Computed values

monoclinic La3Ge3Cl2 [C2/m], r2SCAN structure, axes b < c < a; r2SCAN + Boltzmann transport with a constant relaxation time (remark: this method missed its lab check on Hall coefficients for a constant mean free path; without dispersion, so weakly bound layers or chains may lie too far apart; the mean Hall coefficient's sign depends on the scattering that is assumed; so anisotropic that a polycrystal's value can lie far from the mean); ordinary Hall coefficient R0 in the weak-field limit at 295 K, averaged over directions (negative for electron-like carriers) -4.79 ×10⁻¹⁰ m³/C
Pd3Tl2Se2 [R-3m], r2SCAN structure; PBEsol + Boltzmann transport with a constant relaxation time (remark: the same calculation in r2SCAN missed its lab check on Hall coefficients for a constant mean free path); ordinary Hall coefficient for B ∥ a and ωcτ ≪ 1 at 295 K (RH < 0 for electrons) -0.065 ×10⁻¹⁰ m³/C; ordinary part of the weak-field Hall coefficient at 295 K for H//c (RH < 0 if electron-like) 0.284 ×10⁻¹⁰ m³/C; ordinary Hall coefficient R0 in the weak-field limit at 295 K, averaged over directions (negative for electron-like carriers) 0.052 ×10⁻¹⁰ m³/C
hexagonal GaAuHf [P-6m2], r2SCAN structure; r2SCAN + Boltzmann transport with a constant mean free path (remark: this method missed its lab check; the mean Hall coefficient's sign depends on the scattering that is assumed; the bands' parts of the mean Hall coefficient nearly cancel, so unequal scattering could change even its sign); ordinary Hall coefficient for B ∥ a and ωcτ ≪ 1 at 295 K (RH < 0 for electrons) -17.9 ×10⁻¹⁰ m³/C; ordinary part of the weak-field Hall coefficient at 295 K for H//c (RH < 0 if electron-like) 21.3 ×10⁻¹⁰ m³/C; ordinary Hall coefficient R0 in the weak-field limit at 295 K, averaged over directions (negative for electron-like carriers) -4.81 ×10⁻¹⁰ m³/C
CrB-type SrSi [Cmcm], r2SCAN structure, axes c < a < b; HSE06 + Boltzmann transport with a constant mean free path (remark: the same calculation in r2SCAN missed its lab check; the mean Hall coefficient's sign depends on the scattering that is assumed; so anisotropic that a polycrystal's value can lie far from the mean); ordinary Hall coefficient for B ∥ a and ωcτ ≪ 1 at 295 K (RH < 0 for electrons) -22.0 ×10⁻¹⁰ m³/C; ordinary Hall coefficient R0 at 295 K in a weak field parallel to b (negative for electron-like carriers) 18.6 ×10⁻¹⁰ m³/C; ordinary part of the weak-field Hall coefficient at 295 K for H//c (RH < 0 if electron-like) -5.10 ×10⁻¹⁰ m³/C; ordinary Hall coefficient R0 in the weak-field limit at 295 K, averaged over directions (negative for electron-like carriers) -2.83 ×10⁻¹⁰ m³/C